At the r²SCAN level, the (1 1 0) facet of Ti12Sn3O30(NO2) (space group C2, #5) (remark: may be polar) shows a specific surface energy of 1.09 J/m^2.
At the r²SCAN level, the (1 -2 0) facet of lanthanum cobalt oxide (LaCoO3) (space group C2/c, #15) shows a specific surface energy of 1.22 J/m^2.